Calculated properties

According to HISS, a pair made of a missing Zr atom and a missing O atom (v(Zr)–v(O)) in ordered Hf0.5Zr0.5O2 (Pc, monoclinic) (on the O site with 1 Hf + 2 Zr neighbours at a mean 2.11 Å, net spin 0 μB at charge 0 and 1 μB at charge -1) (remark: one charge is never the lowest (negative U); the host also self-traps holes; such values missed their lab check) has a vertical absorption energy for exciting a valence band electron to the defect at charge 0 of 6.41 eV.
At the DD-r2SCAN level, a missing Ti atom (v(Ti)) in rutile (titania) (net spin 2 μB at charge 0 and 1 μB at charge -1) (remark: one charge is never the lowest (negative U); depends on the cell's size; the host also self-traps holes; such values missed their lab check) shows a vertical absorption energy for exciting a valence band electron to the defect at charge 0 of 3.07 eV.
At the DD-r2SCAN level, a pair made of P on the Si site and P on the C site (P(Si)–P(C)) in 4H-silicon carbide (on the hexagonal site of C and the quasi-cubic site of Si, net spin 0 μB at charge +2 and 1 μB at charge +1) (remark: one charge is never the lowest (negative U); the pair isn't bound at some charges; such values missed their lab check) shows a vertical photoionization energy for electron emission from charge state +1 of 1.72 eV and a photon energy of vertical emission on hole capture at charge +1, if radiative of 1.79 eV.
At the r2SCAN meta-GGA level, interstitial Ni (Ni(i)) in α-aluminum oxide (net spin 1 μB at charge +1 and 0 μB at charge 0) (remark: such energies were too low in their lab check) shows a vertical photoionization energy for electron emission from charge state 0 of 4.37 eV, a photon energy of vertical emission on hole capture at charge 0, if radiative of 2.78 eV and a vertical absorption energy for exciting a valence band electron to the defect at charge +1 of 7.11 eV.
According to HSE06 hybrid DFT, a pair made of a missing O atom and Si on the Hf site (v(O)–Si(Hf)) in baddeleyite-type hafnia (on the O site with 3 Hf neighbours at a mean 2.08 Å, net spin 1 μB at charge +1 and 0 μB at charge 0, in a metastable form at charge 0) (remark: one charge is never the lowest (negative U); such energies were too low in their lab check) has a vertical photoionization energy for electron emission from charge state 0 of 2.94 eV.
At the r2SCAN meta-GGA level, a pair made of Mn on the Ga site and F on the N site (Mn(Ga)–F(N)) in hexagonal gallium(III) nitride (net spin 4 μB at charge 0 and 5 μB at charge -1) (remark: one charge is never the lowest (negative U); may be a broken-symmetry spin state; it has rearranged away from the named sites; such energies were too low in their lab check) shows a vertical photoionization energy for electron emission from charge state -1 of 1.10 eV and a photon energy of vertical emission on hole capture at charge -1, if radiative of 1.26 eV.
According to HSE06 hybrid DFT, Se on the O site (Se(O)) in beta-gallium(III) oxide (C2/m, monoclinic) (on the O site with 3 Ga neighbours at a mean 1.91 Å, net spin 1 μB at charge +3 and 0 μB at charge +2) (remark: one charge is never the lowest (negative U); the host also self-traps holes; such energies were too low in their lab check) has a vertical absorption energy for exciting a valence band electron to the defect at charge +3 of 2.04 eV.
According to DD-r2SCAN, C on the Al site (C(Al)) in w-aluminum nitride (net spin 1 μB at charge -2 and 0 μB at charge -3, in a metastable form at charge -3) (remark: it has rearranged away from the named sites; one charge is never the lowest (negative U); such values missed their lab check) has a vertical photoionization energy for electron emission from charge state -3 of 2.28 eV and a photon energy of vertical emission on hole capture at charge -3, if radiative of 4.37 eV.
According to DD-r2SCAN, Tc on Zr's site in monoclinic ZrO2 (P21/c) (net spin 1 μB at charge -4 and 0 μB at charge -5) (remark: one charge is never the lowest (negative U); such values missed their lab check) has a vertical photoionization energy for electron emission from charge state -5 of 1.54 eV.
At the HSE06 hybrid DFT level, a pair made of interstitial O and Ga on the Zn site (O(i)–Ga(Zn)) in IGZO (P2/m, monoclinic) (with its cations ordered, net spin 1 μB at charge 0 and 0 μB at charge -1) (remark: one charge is never the lowest (negative U); such energies were too low in their lab check) shows a vertical photoionization energy for electron emission from charge state -1 of 2.54 eV and a photon energy of vertical emission on hole capture at charge -1, if radiative of 0.48 eV.
According to HSE06 hybrid DFT, W on the Ti site (W(Ti)) in tetragonal STO (net spin 0 μB at charge +2 and 1 μB at charge +1) (remark: depends on the cell's size; may include a distortion of the host itself; such energies were too low in their lab check) has a vertical photoionization energy for electron emission from charge state +1 of 0.89 eV and a photon energy of vertical emission on hole capture at charge +1, if radiative of 2.46 eV.